Formula & Space group & Theory & Remark & Electron effective mass m* [m_e] \\
\hline
ordered Cd$_{0.2}$Mg$_{0.8}$Se$_{0.8}$Te$_{0.2}$ & Imm2 & HSE06 & - & 0.19 \\
In4BAs5 & I-4 & HSE06 & - & 0.05 \\
ordered Cs$_{0.25}$Rb$_{0.25}$K$_{0.5}$I & P2/m & PBEsol & - & 0.33 \\
As$_{2}$S$_{2}$Se & R$\bar{3}$m & rev-vdW-DF2 & - & 0.16 \\
RbCaSbBr$_{6}$ & P312 & r2SCAN & - & 1.13 \\
Sr$_{2}$CrNbO$_{6}$ & C2/m & PBEsol & not the ground state & 0.57 \\
AgZn$_{2}$AlTe$_{4}$ & I$\bar{4}$2m & HSE06 & - & 0.13 \\
ScGa$_{3}$Al$_{2}$N$_{6}$ & P$\bar{4}$m2 & r2SCAN & - & 0.29 \\
CrSbF$_{6}$ & R$\bar{3}$ & PBEsol & - & 0.92 \\
ZnHfO$_{3}$ & R3c & SCAN+rVV10 & - & 0.41 \\
ordered SiS$_{0.5}$Se$_{1.5}$ & Cm & vdW-DF2 & - & 0.76 \\
Cd$_{3}$PCl$_{3}$ & Pm & r2SCAN+SOC & - & 0.26 \\